Computed values

La9Co2NiBi3 (P-3m1, #164) by PET-MAD-S 1.6 (machine-learned potential) → V/N 30.3 Å³ per atom
Pd7Tl (Fm-3m, #225) by DFT-LDA → density of states within about 0.2 eV of the Fermi energy 1.366 states/eV per atom